1. Ge (P63/mmc), Sn on Ge's site at the I3 (T2) stacking fault on (0001), charge 0: r2SCAN (VASP) tin Bader net charge at the nearest site to the fault plane 0.3 e, distance from Sn on the site closest to the fault plane to its nearest Ge neighbor 2.586 Å, off-site shift Δr(Sn) at the site closest to the fault 0.01 Å, net atomic charge of Sn from Bader analysis, far from the fault 0.3 e, smallest tin–germanium separation well away from the fault 2.589 Å, off-center displacement of Sn far from the fault 0.01 Å
2. α-SnO (P4/nmm), vacancy of O next to a vacancy of Sn, charge 0, atom: Sn with 4 O at 2.09 to 2.32 Å, 3.8 Å from the defect: r2SCAN ground-state Bader charge of Sn 1.32 e, shift in the QTAIM atomic charge of Sn from its value in the defect-free crystal 0.00 e
3. rutile SnO2 (P42/mnm), S on O's site, charge 0: r2SCAN mean Bader charge per atom for 3 Sn atoms lying 2.3 Å from the defect center 2.45 e, mean Bader charge per atom for 5 O atoms lying 2.8 Å from the defect center -1.28 e, mean Bader charge per atom for 3 O atoms lying 3.1 Å from the defect center -1.29 e, mean Bader charge per atom for 2 O atoms lying 3.2 Å from the defect center -1.29 e, mean Bader charge per atom for 2 O atoms lying 3.3 Å from the defect center -1.29 e, q_Bader(O) for one atom 4.2 Å from the defect center -1.28 e
4. tin interstitial in amorphous TaC, atom relaxed after insertion at the largest voids, unweighted mean over sites: r2SCAN (remark: a learned potential made the glass) atoms-in-molecules (AIM) charge on Sn in its relaxed site 0.17 e, V_Bader(Sn) at the energy minimum 19.7 Å^3, magnetic moment of Sn at rest (not at a saddle point) 0.0 μB, distance from Sn to its nearest neighbor at rest 2.38 Å
5. Si (Fd-3m), cleavage through a sheet of Sn on Si sites in the (111) plane, 1.95 Sn per nm² or 1 per 4 primitive cells of the plane, neutral cell, cut between atomic planes 2.36 Å apart, with Sn in the crystal before cleaving: r2SCAN q_Bader(Sn) 0.12 e, minimum Sn-Si distance 2.501 Å, expansion perpendicular to the sheet 0.11 Å
6. tin interstitial in amorphous Al2O3, q = +2 e, averaged over the simulation cells: r2SCAN (remark: a learned potential made the glass) Bader charge of Sn at the migration saddle point 1.38 e, total magnetic moment at the transition state of migration 0 μB, nearest-neighbour distance of Sn at the migration saddle point 2.05 Å, distortion energy of the amorphous matrix at the saddle point for migration 5.92 eV
7. one Sn atom on free-standing monolayer h-BN with a Stone-Wales defect, where it lands from above: r2SCAN+rVV10 (remark: the atom heals the defect) QTAIM charge of Sn 1.21 e, Hirshfeld moment on Sn 0.00 μB, total spin magnetic moment 0 μB, shortest Sn-N distance 2.06 Å
8. indium phosphide (InP) (F-43m, No. 216), tin replacing phosphorus at the intrinsic stacking fault on the (111) plane, net charge -1 e: r2SCAN (VASP) tin Bader net charge at the nearest site to the fault plane -0.3 e, distance from Sn on the site closest to the fault plane to its nearest In neighbor 2.696 Å, off-site shift Δr(Sn) at the site closest to the fault 0.02 Å, net atomic charge of Sn from Bader analysis, far from the fault -0.3 e, smallest tin–indium separation well away from the fault 2.695 Å, off-center displacement of Sn far from the fault 0.00 Å